Calculated properties

Crystal & Functional & Nearest surface Si distance from adsorbate Ti [Å] & Nearest surface Si distance from adsorbate N [Å] & r_max(Ti–N), adsorbate-internal bonds [Å] & r_max(C–N), adsorbate-internal bonds [Å] \\
\hline
Ti(N(CH3)2)4 adsorbed on Si-terminated C49-TiSi2(021) (axes a < c < b) & rev-vdW-DF2 & 3.14 & 1.86 & 2.31 & 1.49 \\